DFT results

## AlLiS4Zn2 in Pc, point defect P_S
r2SCAN+rVV10, against HSE06's band edges results
donor ionization energy ΔE_D from the conduction band edge: 3.73 eV
acceptor ionization energy: 1.72 eV
trap depth of the deepest defect level, relative to the nearest band edge: 1.72 eV
photon energy at the acceptor emission maximum: 1.87 eV
classical carrier capture barrier ΔE_b: 1.46 eV